Simulation summary

SrIrF6 (P-1) | r2SCAN | E above hull: 0.0 meV atom⁻¹ | atomization energy per atom: 4.46 eV/atom | calculated density: 6.34 g cm⁻³ | formation energy E_f calculated with spin–orbit coupling (SOC): -2.709 eV/atom
In2Se (P63/mmc) | r²SCAN+rVV10 | bare Drude plasma energy: 3.38 eV | minimum unscreened ħω_p over polarizations: 3.31 eV | lowest bulk plasmon energy: 12.75 eV | solar absorptance at zero transmittance: 47 % | luminous transmittance of a 10 nm thick film: 16 % | energy width ΔE of the hyperbolic window: 0.00 eV
C9H8Br2O (P21/c) | r²SCAN+rVV10 | atomic volume: 11.1 Å^3/atom
CaY2InO (P4/mmm) | r2SCAN | dNN(Ca–O): 2.39 Å | dNN(Y–O): 2.39 Å | dNN(Ca–In): 3.39 Å
CaLa2FeO6 (P-1) | r²SCAN+U | dNN(Fe–O): 1.88 Å | dNN(Ca–O): 2.24 Å | dNN(La–O): 2.39 Å
CaSnSb2 (I4/mcm) | r²SCAN+rVV10 | centroid of the occupied Sb 5p PDOS (EF = 0): -2.40 eV
Y3RhIr2Ga2Sn (Amm2) | r2SCAN | single-crystal elastic constant C11: 151 GPa | single-crystal elastic constant C12: 107 GPa | single-crystal elastic constant C13: 114 GPa | single-crystal elastic constant C22: 162 GPa | single-crystal elastic constant C23: 99.6 GPa | single-crystal elastic constant C33: 165 GPa
CaAl4S7 (Pmn21) | HSE06 | calculated band-gap energy: 4.35 eV
SrRhV2O8 (P-3m1) | r2SCAN | plasma energy: 1.00 eV | Fermi velocity vF (rms): 1.15 ×10⁵ m/s | ρλ: 85.4 ×10⁻¹⁶ Ω m² | minimum plasma frequency: 0.39 eV | maximum plasma frequency: 1.19 eV | best-axis ρλ: 61.2 ×10⁻¹⁶ Ω m²
La2TiZnAs2O2 (P-4m2) | r2SCAN | log-log slope of magnetic moment versus volume: 10.3 | bulk modulus under hydrostatic loading: 72.0 GPa
Pd6PtCu5 (P2/m) | r2SCAN | average imaginary part of the interband relative permittivity (800–2500 nm): 51
Zn5Al (C2/m) | r2SCAN | ΔEf: 0.03 eV/atom
CaAcMo2O8 (I-4) | r²SCAN+U | hole effective mass in the ab plane: 4.0 mₑ | mh* (∥ c): 40 mₑ
Cs5RbH6 (C2/m) | r²SCAN+rVV10 | dNN(Rb–H): 3.02 Å | dNN(Cs–H): 3.11 Å
KLi2SnF8 (P-1) | HSE06 | size of the largest magnetic moment inside any fluorine atomic sphere: 0.48 μ_B
RbSbSeS (P-1) | r²SCAN+rVV10 | magnitude of e²qQ/h at the Sb site: 313 MHz | highest ν_NQR(Sb): 86.7 MHz | zz component of the Se electric-field-gradient tensor in its principal axis system: 27.6 ×10²¹ V/m² | EFG asymmetry parameter η at the Se site: 0.92 | zz component of the S electric-field-gradient tensor in its principal axis system: 12.6 ×10²¹ V/m² | EFG asymmetry parameter η at the S site: 0.76